First-principles data

rhombohedral CaSrNCl (R3m) | RS-DDH | computed VBM–CBM gap: 3.64 eV
cubic FeNb3 (Fm-3m) | DFT-r2SCAN (remark: doubtful: a missing or small moment may come from starting with too little spin, or none) | density: 8.775 g/cm^3 | mean NN distance: 2.740 angstrom | a-axis length: 6.327 angstrom | mean distance d_avg of the 8 nearest atoms from the Fe site: 2.740 angstrom
orthorhombic ordered Ga0.75Al0.25P0.25As0.75 (Pmm2) | DFT-r2SCAN | lowest zone-centre optic mode frequency (negative when imaginary): 77.17 cm^-1 | mean high-frequency relative permittivity: 10.10 | static refractive index n(0) averaged over directions: 3.177
trigonal W2TaS2Se4 (P3m1) | rVV10 | volume per atom: 20.9 Å³/atom
monoclinic BClBrI (P2_1/m) | DFT (LDA) | lowest zone-centre optic mode frequency (negative when imaginary): 26.94 cm^-1
rhombohedral ordered In0.5Ga0.25Al0.25As (R3m) | DFT-PBEsol | formation energy: -0.26 eV atom⁻¹
CdI2-type SiS2 (P-3m1) | DFT (LDA) | computed VBM–CBM gap: 1.23 eV
rhombohedral ZrNiO3 (R-3), +1.5% biaxial strain in the (10-10) plane | DFT-HSE06 | total magnetic moment per atom: 0.40 μ_B/atom